DFT results

Compound & Space group & Method & Result \\
\hline
hexagonal NbReB & P$\bar{6}$2m & DFT (r2SCAN) & ρ 12.80 g/cc; E$_{coh}$ 7.29 eV/atom; density of states at the Fermi energy 0.64 per eV per atom \\
BaCrF4 & C2/m & r²SCAN+U & ρ 4.18 g/cc \\